{"compound": "PdPtBi4", "space_group": "No. 123", "method": "r²SCAN+rVV10", "atomic volume [Å^3/atom]": 25.9}
{"compound": "ThCoC2", "space_group": "No. 38", "method": "phonons alone in r²SCAN, at 300 K", "electron MFP at 300 K from r²SCAN [nm]": 2.8}